| Crystal | Space group | Theory | Remark | Direct absorption onset at α = 1 μm⁻¹ [eV] | Calculated absorption onset energy minus bandgap [eV] | Direct absorption onset at α = 10 μm⁻¹ [eV] | Absorption coefficient at 589 nm from direct transitions [per μm] | Ideal PCE at 0.5 μm absorber thickness (direct transitions only) [%] |
|---|---|---|---|---|---|---|---|---|
| CaY2VO6 | P1 | r2SCAN+U shifted to the HSE06 gap | - | 3.12 | 0.05 | 4.71 | 0.00 | 1.8 |
| palmierite-type Ba3Nb2O8 | R-3m | r2SCAN shifted to the HSE06 gap | - | 6.36 | 0.22 | 6.46 | 0.00 | 0.0 |
| calcium ferrite-type MgAl2O4 | Pnma | r2SCAN shifted to the HSE06 gap | - | 7.26 | 0.12 | 7.89 | 0.00 | 0.0 |
| La4Zn3O9 | Pnma | r2SCAN shifted to the HSE06 gap | - | 4.62 | 1.18 | 5.59 | 0.00 | 0.1 |
| KNa₂BN₂ | I4/mmm | r2SCAN shifted to the HSE06 gap | - | 4.43 | 1.34 | 5.60 | 0.00 | 0.2 |
| K₂Ca(SO₄)₂ | R3̄m | r2SCAN shifted to the HSE06 gap | - | 8.23 | 0.30 | 8.71 | 0.00 | 0.0 |
| NdCoH₆ (neodymium cobalt hydride) | R3̄m | r2SCAN shifted to the HSE06 gap | 4f levels left out | 3.49 | 0.77 | 3.84 | 0.00 | 1.0 |
| SrAl₂As₂O₇ | R32 | r2SCAN shifted to the HSE06 gap | - | 5.71 | 0.09 | 5.71 | 0.00 | 0.0 |